{"compound": "SrAl₂S₄", "space_group": "Cccm, No. 66", "method": "r²SCAN+U ΔSCF, scaled to measurement", "lowest Eu²⁺ 4f–5d absorption energy [eV]": 2.82, "Eu²⁺ 5d–4f emission energy [eV]": 2.68}
{"compound": "NaLiH₂", "space_group": "R3̄m, No. 166", "method": "r²SCAN+U ΔSCF, scaled to measurement", "lowest Eu²⁺ 4f–5d absorption energy [eV]": 1.90, "Eu²⁺ 5d–4f emission energy [eV]": 1.52}
{"compound": "BaCaSiSeS₃", "space_group": "Pnma, No. 62", "method": "r²SCAN+U ΔSCF, scaled to measurement", "lowest Eu²⁺ 4f–5d absorption energy [eV]": 2.79, "Eu²⁺ 5d–4f emission energy [eV]": 2.40}
{"compound": "NaBO₂", "space_group": "I4̄2d, No. 122", "method": "r²SCAN+U ΔSCF, scaled to measurement", "lowest Eu²⁺ 4f–5d absorption energy [eV]": 3.07, "Eu²⁺ 5d–4f emission energy [eV]": 2.93}
{"compound": "Rb₂SiF₆", "space_group": "Fm3̄m, No. 225", "method": "r²SCAN+U ΔSCF, scaled to measurement", "lowest Eu²⁺ 4f–5d absorption energy [eV]": 3.89}
{"compound": "CsBaI3", "space_group": "Cmcm", "method": "r²SCAN+U ΔSCF, scaled to measurement", "lowest Eu²⁺ 4f–5d absorption energy [eV]": 2.92, "Eu²⁺ 5d–4f emission energy [eV]": 2.76}